[BEEF-vdW] Sc4Pt2Zn in R-3m, Ti substituting for Sc (11-fold site), 1 in 16: density of states within about 0.4 eV of the Fermi level = 0.863 states/eV per atom
[DFT-LDA] tetragonal Ti5Ge2Sb in I4/mcm, No. 140, Ti_i (q = 0), calculated in a cell of 32 atoms: density of states within about 0.4 eV of the Fermi level = 0.940 states/eV per atom
[rev-vdW-DF2] orthorhombic CaCu2O3 in Pmmn, No. 59, Rh_Cu, x_Rh = 12.5%: density of states within about 0.4 eV of the Fermi level = 0.434 states/eV per atom
[DFT (PBEsol)] trigonal Ir2InO6 in P-31m, No. 162, He_i (q = 0), calculated in a cell of 27 atoms: density of states within about 0.4 eV of the Fermi level = 0.694 states/eV per atom, spin polarisation near the Fermi level = -1.70 %, net spin moment of the cell = 2.648 μB, largest spin moment on one atom = 0.220 μB
[HSE12] Y2Pd2In in P4/mbm, Li substituting for Pd, 1 in 12: density of states within about 0.4 eV of the Fermi level = 0.391 states/eV per atom
[TASK] rhombohedral Zr2Al2Si2C5 in R-3m, No. 166, Va_Al (q = 0), calculated in a cell of 33 atoms: density of states within about 0.4 eV of the Fermi level = 0.212 states/eV per atom
[r2SCAN meta-GGA] monoclinic HfW3Mo4N8 in Pm, No. 6, C_N (site 5 of 8), x_C = 6.25% (remark: doubtful: the cells may differ in a second way, such as a distortion that only some of them made, so their differences needn't come from the stated change): density of states within about 0.4 eV of the Fermi level = 0.349 states/eV per atom
[HSE12s] Ta in P63/mmc, Ti substituting for Ta (16-fold site), 1 in 36: density of states within about 0.4 eV of the Fermi level = 0.709 states/eV per atom
[r²SCAN+rVV10] tetragonal Y4SnBi2 in I-42d, No. 122: density of states within about 0.4 eV of the Fermi level = 0.854 states/eV per atom
[DFT (PBEsol)] NbAu2 in I4/mmm, Zr substituting for Nb, 1 in 9: density of states within about 0.4 eV of the Fermi level = 0.654 states/eV per atom
[HSE06 hybrid DFT] rhombohedral Nb2V2C3 in R3m, No. 160 (remark: doubtful: the cell isn't fully relaxed): density of states within about 0.4 eV of the Fermi level = 0.388 states/eV per atom
[DFT (PBEsol)] Pd5Ag7Sn3Sb in Pm, Pb substituting for Ag (site 6 of 7), 1 in 14: density of states within about 0.4 eV of the Fermi level = 0.369 states/eV per atom